First-principles data

tetragonal Sr<sub>2</sub>MnO<sub>2</sub>Cl<sub>2</sub> (#139)
functional: r2SCAN+U
volume per atom: 18.7 Å^3/atom

inverse perovskite Ba3PbN, spin-unpolarized
functional: DFT-PBE
volume per atom: 34.7 Å^3/atom